h-BN (#194) by GFN1-xTB (tight binding) → electron effective mass 0.71 m₀
LuGa2AlO6 (#8) by SevenNet-l3i5+D3(BJ) (machine-learned potential) (remark: doubtful: it relaxed to a cell whose proportions differ from the given one's by over 8%; without LO-TO splitting) → highest-frequency Γ mode without LO–TO splitting 814 cm-1
ordered HfS1.8Se0.2 (#156) by DFT-PBE → m_h* (harmonic average over directions) 0.311 m₀
Sn2S2SeTe (P3m1) by DFT-PBE (remark: doubtful: it includes the strain energy of another functional's geometry) → E_form -0.2 eV per atom